Simulation summary

crystal; system; method; remark; Ni 2p3/2 BE shift from the substrate signal [eV]
NiSi(010) (clean surface, Pnma indexing, b = shortest axis); "surface Ni atom (bonded to 4 Si, and to O of the adsorbate; level with the adsorbate-free surface's top heavy atom) beside reacted O3 (split into O (on Si) and 2 × O (on Ni and Si)), coverage 0.89 per nm²"; PBEsol ΔSCF on r2SCAN+rVV10 geometries; "its lab check passed, but had no case like this; the thin slab distorts; the surface is metastable, as it has a lower form; other products may be lower"; -1.14